Simulation summary

| Compound | Symmetry | System | Functional | Remark | Net spin moment of the cell [μB] | Largest spin moment on one atom [μB] |
|---|---|---|---|---|---|---|
| In7GaP2As6 | Pmm2 | neutral As vacancy (site 3 of 4), 32-atom cell | SOGGA | doubtful | 0.481 | 0.057 |
| PdTl2F6 | Fm-3m | Ge(Tl), 1 of 8 replaced | DFT (PBEsol) | - | 1 | 0.200 |
| Sr2CuO2At | R-3m | Co(Cu), 1 of 4 replaced | DFT-LDA | - | 2 | 1.766 |
| Rb2VMnF6 | Fm-3m | Vac(F)^{0}, simulation box of 30 atoms | LDA+U | - | 5 | 4.606 |